pair of bare W(110) and, as its reference, amorphous HfO₂ with 6.7 OH/nm², initial uptake of tetrakis(dimethylamido)hafnium after the inhibitor acetylacetone (enol) (100 Pa; a layer with a one-molecule gap in each cell wherever it stays), precursor pressure of 10 Pa; transition-state theory on rev-vdW-DF2//r²SCAN+rVV10 (no better than guessing on published processes) (remark: this method missed its lab check on sticking probabilities; first steps on ideal surfaces, not a film's selectivity; one patch of a glass that a learned potential made; the limits are for a further step that takes 1 s or no time; this approach missed its lab check on selectivity; uptake on HfO2 is rough; uptake on W(110) is rough); log10 uptake-rate ratio, W(110) over HfO₂, at 150 °C (lower bound) 5.3; log10 uptake-rate ratio, W(110) over HfO₂, at 250 °C (lower bound) 4.2; upper limit of the log10 uptake-rate ratio W(110)/HfO₂ at 150 °C 14.7; upper limit of the log10 uptake-rate ratio W(110)/HfO₂ at 250 °C 11.9